Compound, Space group, Theory, Result
Bi₂SnLa₄Te, #119, r2SCAN+rVV10, Im ε_inter at ħω = 3 eV 11; Im ε_inter at ħω = 5 eV 8.1
MoCoNi2, I-4m2, r²SCAN, Im ε_inter at ħω = 3 eV 29; Im ε_inter at ħω = 5 eV 7.3
Ir₄TaLa₂Ge₃, #115, r²SCAN, Im ε_inter at ħω = 0.5 eV 52; Im ε_inter at ħω = 0.75 eV 33; Im ε_inter at ħω = 1 eV 28; Im ε_inter at ħω = 1.25 eV 20; Im ε_inter at ħω = 1.5 eV 18; Im ε_inter at ħω = 2 eV 14
Mn₅Si, #65, r²SCAN, Im ε_inter at ħω = 0.5 eV 51; Im ε_inter at ħω = 0.75 eV 39; Im ε_inter at ħω = 1 eV 34; Im ε_inter at ħω = 1.25 eV 30; Im ε_inter at ħω = 1.5 eV 24; Im ε_inter at ħω = 2 eV 20
ZnPdIrZr, #216, r²SCAN, Im ε_inter at ħω = 0.5 eV 41; Im ε_inter at ħω = 0.75 eV 55; Im ε_inter at ħω = 1 eV 42; Im ε_inter at ħω = 1.25 eV 22; Im ε_inter at ħω = 1.5 eV 14; Im ε_inter at ħω = 2 eV 12
Ni₃Fe₄, #139, r²SCAN, Im ε_inter at ħω = 3 eV 14; Im ε_inter at ħω = 5 eV 5.7
TaHfCa₂N₄, #10, r²SCAN, Im ε_inter at ħω = 0.5 eV 1.2; Im ε_inter at ħω = 0.75 eV 0.69; Im ε_inter at ħω = 1 eV 2.2; Im ε_inter at ħω = 1.25 eV 1.1; Im ε_inter at ħω = 1.5 eV 0.66; Im ε_inter at ħω = 2 eV 0.58
Y2Pd2Ga, Immm, r²SCAN, Im ε_inter at ħω = 3 eV 6.4; Im ε_inter at ħω = 5 eV 8.0
Rh₂NiLaB, #123, r²SCAN, Im ε_inter at ħω = 3 eV 15; Im ε_inter at ħω = 5 eV 12
Sr5Zn5Ga2, C2/m, r²SCAN, Im ε_inter at ħω = 0.5 eV 63; Im ε_inter at ħω = 0.75 eV 38; Im ε_inter at ħω = 1 eV 30; Im ε_inter at ħω = 1.25 eV 22; Im ε_inter at ħω = 1.5 eV 18; Im ε_inter at ħω = 2 eV 8.9
Hf2Rh3Ga, P-3m1, r²SCAN, Im ε_inter at ħω = 0.5 eV 57; Im ε_inter at ħω = 0.75 eV 31; Im ε_inter at ħω = 1 eV 21; Im ε_inter at ħω = 1.25 eV 13; Im ε_inter at ħω = 1.5 eV 12; Im ε_inter at ħω = 2 eV 9.9
Au₂AgCa₂, #71, r²SCAN, Im ε_inter at ħω = 3 eV 4.6; Im ε_inter at ħω = 5 eV 4.7
Mo₁₄NbZr, #65, r²SCAN, Im ε_inter at ħω = 0.5 eV 59; Im ε_inter at ħω = 0.75 eV 34; Im ε_inter at ħω = 1 eV 34; Im ε_inter at ħω = 1.25 eV 37; Im ε_inter at ħω = 1.5 eV 34; Im ε_inter at ħω = 2 eV 30
Zn₂Pt₂Hf, #70, r²SCAN, Im ε_inter at ħω = 0.5 eV 13; Im ε_inter at ħω = 0.75 eV 26; Im ε_inter at ħω = 1 eV 39; Im ε_inter at ħω = 1.25 eV 29; Im ε_inter at ħω = 1.5 eV 29; Im ε_inter at ħω = 2 eV 24
AlAu₂AgSr, #119, r²SCAN, Im ε_inter at ħω = 0.5 eV 44; Im ε_inter at ħω = 0.75 eV 44; Im ε_inter at ħω = 1 eV 40; Im ε_inter at ħω = 1.25 eV 24; Im ε_inter at ħω = 1.5 eV 20; Im ε_inter at ħω = 2 eV 12
Au₃Ag₂Mg₂, #12, r²SCAN, Im ε_inter at ħω = 0.5 eV 86; Im ε_inter at ħω = 0.75 eV 79; Im ε_inter at ħω = 1 eV 39; Im ε_inter at ħω = 1.25 eV 26; Im ε_inter at ħω = 1.5 eV 16; Im ε_inter at ħω = 2 eV 7.9